DFT results

Calculations on cubic MgAu2Al (Fm-3m, no. 225) with GGA-PBEsol (remark: without LO-TO splitting) yield a highest zone-center phonon of 263 cm-1.
Calculations on rhombohedral AuPbAs (R3m, no. 160) with evGW0@r2SCAN yield a computed smallest direct gap of 0.788 eV.